Simulation summary

Crystal  Theory  Remark  Log10 of the forward rate constant in s⁻¹ (200 °C)  Log10 of the forward rate constant in s⁻¹ (300 °C)  Log10 of the forward rate constant in s⁻¹ (400 °C)  Log10 of the backward rate constant in s⁻¹ (300 °C, per site at unit coverages)  Log10 of the reaction probability per collision from the gas (300 °C)
reaction MoHCp(CO)3* → MoHCp(CO)2* + CO* on Mo(110)  harmonic transition-state theory on r2SCAN+rVV10//rev-vdW-DF2  the same calculation in rev-vdW-DF2 missed its lab check on barriers; it probably has a faster way to split  12.5  12.5  12.5  5.2  0.0